Calculated properties

* ordered Ni2Ge0.5Si0.5 (Pmmn), +1.6% axial strain along [010] at fixed cross-section: MACE-MPA-0 (machine-learned potential) strain energy 2.593 meV atom⁻¹, uniaxial normal stress (compression negative) 4.419 GPa